Calculated properties

According to rev-vdW-DF2, adsorbed Nb(CH₃NCH₂)(N(CH₃)₂) on NbSi₂(101̄2) with Si termination has a shortest Nb-Si distance (adsorbate Nb, surface Si) of 2.49 Å, a shortest Nb(adsorbate)–Nb(surface) bond length of 3.08 Å, a shortest C-Si distance (adsorbate C, surface Si) of 1.91 Å, a shortest N-Nb distance (adsorbate N, surface Nb) of 2.26 Å, a shortest N-Si distance (adsorbate N, surface Si) of 1.87 Å and a longest intra-adsorbate Nb-N bond length of 2.35 Å.